| crystal | space group | system | theory | remark | result |
|---|---|---|---|---|---|
| Hf6C5 | C2/m | +1.6% biaxial strain in the (001) plane | PBEsol | - | unit cell dimension a 5.750 Å; lattice parameter b 9.939 Å; unit cell dimension c 5.631 Å; crystal density 12.42 g cm⁻³; average nearest-neighbor distance 2.247 Å; shortest Hf nearest-neighbour distance 2.224 Å |
| L12 PtPd3 | - | - | PBE+SOC | doubtful | average electron speed at the Fermi level 2.345 10⁵ m/s |